{"formula": "WMo2CrC4", "sg": "Pmm2", "xc": "DFT-r2SCAN", "density of states within about 0.4 eV of the Fermi level [states/eV per atom]": 0.233}
{"formula": "A15 V3Pt", "sg": "Pm-3n", "xc": "PBEsol+DMFT", "largest lasting moment of a d shell in the paramagnet [μB]": 0.304, "largest instantaneous moment of a d shell [μB]": 1.907}
{"formula": "barium oxide (BaO)", "sg": "No. 129", "experimental value": "BaO (phase not stated): band gap 3.8 eV (123 to 303 K)", "xc": "r²SCAN+D3(BJ)", "calculated band gap [eV]": 3.99}
{"formula": "1T-niobium diselenide", "case": "Re incorporated on the Nb sublattice (Re_{Nb}), 1 of 9 replaced", "xc": "BEEF-vdW", "remark": "doubtful: it includes the strain energy of another functional's geometry", "substitution energy [eV]": 1.42}
{"formula": "Hf2TaNb3N6", "sg": "No. 156", "case": "neutral missing Nb atom (v_{Nb}) (site 1 of 3), supercell size: 48 atoms, reference: pure elements", "xc": "r²SCAN+SOC", "remark": "doubtful: it includes the strain energy of another functional's geometry", "defect formation energy [eV]": 2.78}
{"formula": "HfZn3Ga3", "sg": "No. 166", "case": "Pb incorporated on the Ga sublattice (Pb_{Ga}), 1 of 12 replaced", "xc": "DFT-PBEsol", "substitution energy [eV]": 0.96}
{"formula": "SrTlO2Br (010)", "sg": "No. 11", "case": "8.7 Å thick layer", "xc": "DFT-HSE06", "mean distance to the nearest neighbour [Å]": 2.285, "distance between the film's outermost nuclei [Å]": 7.244, "shortest distance between two atoms [Å]": 1.970}
{"formula": "GaAlNAs (100)", "sg": "No. 31", "case": "5.2 Å thick layer", "xc": "DFT-HSE06", "calculated smallest direct gap [eV]": 1.909}